LiZr₃O₅N (P3m1); HSE06 (remark: without LO-TO splitting); highest Γ-point phonon frequency 643 1/cm
praseodymium tantalum oxide PrTa₃O₉ (Cmmm); r2SCAN (remark: without LO-TO splitting); highest Γ-point phonon frequency 984 1/cm